DFT results

Q: What does r2SCAN give for Ca3GaO [Pm-3m]?
A: The net magnetic moment μ is 0.00 μB/atom.

Task: estimate the r2SCAN result for BeTi(BO$_{3}$)$_{2}$ [R$\bar{3}$].
Answer: net magnetic moment μ 0.00 μB/atom

Q: What does r2SCAN give for Cu$_{2}$BeSiO$_{4}$ [Pc]?
A: The net magnetic moment μ is 0.00 μB/atom.

Task: estimate the rev-vdW-DF2 result for Li$_{3}$Mo$_{2}$Ir$_{6}$Ga [Immm].
Answer: net magnetic moment μ 0.00 μB/atom

Task: estimate the r2SCAN result for monoclinic gallium sesquioxide.
Answer: net magnetic moment μ 0.00 μB/atom

Q: What does r2SCAN give for W5ReC6 [P-62m]?
A: The net magnetic moment μ is 0.00 μB/atom.

Q: What does r2SCAN give for CsRb5BaSi8O20 [Pm]?
A: The net magnetic moment μ is 0.00 μB/atom.

Task: estimate the r2SCAN result for Tb$_{2}$Fe$_{12}$As$_{7}$ [P$\bar{6}$] (remark: 4f moments left out).
Answer: net magnetic moment μ 0.00 μB/atom